First-principles data

Q: What does GGA-PBE give for wurtzite MgS (P6₃mc) (+1.6% (0001) biaxial strain, out-of-plane dimension fixed)?
A: The strain energy is 4.193 meV/atom and the average in-plane stress (σ_xx + σ_yy)/2 (tensile > 0) is 1.974 GPa.

Task: estimate the MACE-MPA-0 (machine-learned potential) result for Cu₂CdSnO₄ (P3̄m1) (under biaxial strain of +0.8% in the (112̄0) plane).
Answer: strain energy 1.123 meV/atom and average in-plane stress (σ_xx + σ_yy)/2 (tensile > 0) 1.489 GPa

Task: estimate the PET-OMat-S (machine-learned potential) result for InGaAl₂P₄ (P3m1) (under biaxial strain of -1.5% in the (0001) plane).
Answer: strain energy 5.211 meV/atom and average in-plane stress (σ_xx + σ_yy)/2 (tensile > 0) -2.565 GPa

Task: estimate the PET-OMat-S (machine-learned potential) result for PdCrO2 (C2/m) (+2% biaxial strain in the (001) plane) (remark: doubtful).
Answer: strain energy 7.336 meV/atom and average in-plane stress (σ_xx + σ_yy)/2 (tensile > 0) 4.907 GPa

Task: estimate the GGA-PBE result for SnSiGeO₆ (P1) (under biaxial strain of -3% in the (001) plane).
Answer: strain energy 4.986 meV/atom and average in-plane stress (σ_xx + σ_yy)/2 (tensile > 0) -1.816 GPa

Task: estimate the PET-MAD-S 1.6 (machine-learned potential) result for In5AlP4As2 (Cm) (+3% biaxial strain in the (001) plane, other dimensions held).
Answer: strain energy 21.08 meV/atom and average in-plane stress (σ_xx + σ_yy)/2 (tensile > 0) 4.142 GPa

Q: What does MACE-MPA-0 (machine-learned potential) give for RbFeCl₃ (P6₃/mmc) (under biaxial strain of -1% in the (0001) plane)?
A: The strain energy is 0.651 meV/atom and the average in-plane stress (σ_xx + σ_yy)/2 (tensile > 0) is -0.411 GPa.

Task: estimate the WC result for cubic spinel ZnIn₂O₄ (ε_[001] = +1.2%, uniaxial).
Answer: strain energy 0.682 meV/atom and uniaxial stress σ (positive in tension) 1.463 GPa

Task: estimate the Stillinger-Weber (force field) result for 6H-ZnSe (ε_[11̄00] = -1.5%, uniaxial).
Answer: strain energy 1.149 meV/atom and uniaxial stress σ (positive in tension) -1.072 GPa

Q: What does PET-MAD-S 1.6 (machine-learned potential) give for Rb₂PdAgF₆ (I4/mmm) (ε_[001] = -1%, uniaxial)?
A: The strain energy is 0.439 meV/atom and the uniaxial stress σ (positive in tension) is -0.893 GPa.

Task: estimate the vdW-DF-C09 result for MoSeTe (Pm) (under biaxial strain of -0.8% in the (001) plane).
Answer: strain energy 1.766 meV/atom and average in-plane stress (σ_xx + σ_yy)/2 (tensile > 0) -1.575 GPa

Q: What does GGA-PBE give for MgZnS₂ (Cm) (under biaxial strain of +2.4% in the (001) plane)?
A: The strain energy is 8.367 meV/atom and the average in-plane stress (σ_xx + σ_yy)/2 (tensile > 0) is 2.559 GPa.